{"compound": "orthorhombic Ga6P4SbAs", "space_group": "C222", "system": "neutral As_P (site 2 of 2), 48 atoms per supercell, pure elements as reference", "method": "PET-OMAD-S (machine-learned potential)", "formation enthalpy [eV]": 0.1}
{"compound": "cubic TaNbMoCr", "space_group": "F-43m", "system": "(110) surface, film thickness 8.9 Å", "method": "r²SCAN", "N(E) within ~0.2 eV of EF [states/eV per atom]": 1.017}
{"compound": "orthorhombic CdVO3", "space_group": "Pnma", "system": "neutral v_O (1-fold site), simulation box of 40 atoms", "method": "r2SCAN+D3(BJ)", "net spin magnetisation per cell [μ_B]": 8, "maximum spin magnetic moment on a single atom [μ_B]": 0.809}
{"compound": "Rb2HOBr", "space_group": "P21/m", "system": "(010) surface, 4.4 Å film", "method": "r²SCAN", "calculated smallest valence-to-conduction band gap at the same k-point [eV]": 3.810}
{"compound": "Hf2MnPd9", "space_group": "P4/mmm", "method": "MS-B86bl", "N(E) within ~0.4 eV of EF [states/eV per atom]": 0.507, "spin polarization around the Fermi energy [%]": 5.71, "maximum spin magnetic moment on a single atom [μ_B]": 4.184}
{"compound": "MgZn5S3Te3", "space_group": "P3m1", "system": "neutral Zn-on-Te antisite (site 3 of 3), 36-atom cell, from the pure elements", "method": "r²SCAN", "formation enthalpy [eV]": 3.7}
{"compound": "tetragonal HfFe4Ge6", "space_group": "I-42m", "system": "(100) surface, film thickness 9.1 Å", "method": "r2SCAN+rVV10", "remark": "doubtful: the run may have ended in a false, metastable or unconverged electronic or spin state", "total magnetic moment per atom [Bohr magnetons per atom]": 0.4}
{"compound": "URu2Si2", "space_group": "I4/mmm", "system": "(100) surface, 4.1 Å film", "method": "PBEsol+SOC", "remark": "not the ground state", "surface energy [J/m²]": 2.4}